r2SCAN+rVV10 predicts that the (010) surface of Na2PdSe2 (space group Cmc21) has a surface energy of 0.62 J/m². DFT (r2SCAN) predicts that the (001) surface of La4Al6O15 (space group C2/c) has an ionization energy of 7.60 eV. DFT (r2SCAN) gives a neutral N monovacancy in SrMg2N2 (space group P-3m1, No. 164) (N-rich) an E_form of 4.21 eV. DFT-PBEsol gives WFeP (space group Pnma, No. 62) a rigidity modulus of 128 GPa and a Young's modulus of 339 GPa. DFT (r2SCAN) predicts that Ho2O2Se (space group P-3m1) has an electron DOS mass of 1.00 mₑ, a m*_DOS,h of 1.97 mₑ, a minimum interband spacing to the next-higher band over near-edge electron states of 2.29 eV, a smallest principal value of the conduction-band effective mass tensor of 0.58 mₑ, an electron effective mass in the heaviest direction of 0.78 mₑ and an abs(Ec↑ − Ec↓) of 0.00 eV. HSE06 with spin-orbit coupling where it matters, averaged at 300 K, over all directions predicts that ZnGaPS (space group Pmm2, No. 25) has an average effective mass of holes with the HSE06 hybrid functional of 0.38 mₑ. DFT (r2SCAN) predicts that Mg4TeS3 (space group Pm-3m) has a rigidity modulus of 48 GPa and a Young's modulus of 116 GPa. DFT (r2SCAN) predicts that ZrTi2N (space group Cmcm, No. 63) (no spin) has a volumetric mass density of 5.56 g cm⁻³, a cohesive energy of 5.96 eV atom⁻¹ and an electronic density of states at the Fermi level N(EF) of 0.867 per eV per atom. RPBE predicts that the (11-20) surface of PtSeS (space group P3m1) (remark: on (11−20), C next to Pt, O to Se) has an Ea(CO2(g) dissociative adsorption, RPBE) of 1.797 eV. r2SCAN+rVV10 predicts that Ag2HgSI2 (space group Cmc2_1, No. 36) has an E_form of -0.26 eV atom⁻¹. DFT (r2SCAN) gives Bi3InO6 (space group Cmc2_1, No. 36) an E_form of -1.34 eV atom⁻¹. DFT (r2SCAN) predicts that ZrGeTe4 (space group Cmc2_1, No. 36) has a separation ΔE between the top valence band and the next lower band at the hole band edge of 0.20 eV.